First-principles data

## process TaO(g) + e⁻ → Ta(g) + O⁺(g) + 2e⁻
PBE0-D3(BJ)//ωB97X-D3(BJ) results
remark: not checked against measurements; includes a large, rough spin-orbit shift; an atom's spin-orbit lowering may be too small
thermochemical threshold Eth(0 K): 21.59 eV